Simulation summary

Formula  System  Theory  Remark  Net s spin on the atom (in its PAW sphere) [electrons]  Net p spin on the atom (in its PAW sphere) [electrons]  Net d spin on the atom (in its PAW sphere) [electrons]
amorphous InGaZnO$_4$ with a low mass density of 5.24 g cm⁻³  In atom (neighbours O at 2.07, 2.08, 2.09, 2.24 and 2.25 Å; nearest metal Zn at 3.13 Å; 4.28 Å from the defect) at an O vacancy holding one H (charge 0; as H on metal; the missing O was bonded to 2 In and 2 Zn; nearest metals In at 2.0 Å, Zn at 2.2 Å, Zn at 2.2 Å, In at 2.2 Å and Ga at 2.7 Å)  DFT (r2SCAN)  a learned potential made the glass; it may ionize in a larger cell; this form is never the stable one in HSE06  0.006  0.004  0.001